Computed values

At the GGA-PBE level, half-Heusler TaFeSb (+3% [110] uniaxial strain) (remark: without LO-TO splitting) shows a top optical phonon of 270 cm-1.

According to PET-MAD-S 1.6 (machine-learned potential), YScInN3 [P3m1] (remark: without LO-TO splitting) has a top optical phonon of 612 cm-1.

At the Stillinger-Weber (force field) level, Hg$_{2}$CdSTe$_{2}$ [Imm2] (remark: without LO-TO splitting) shows a top optical phonon of 344 cm-1.

According to GGA-PBE, Sr$_{2}$HfSnO$_{6}$ (strontium hafnium tin oxide) [Fm-3m] (at 2 GPa) (remark: without LO-TO splitting) has a top optical phonon of 824 cm-1.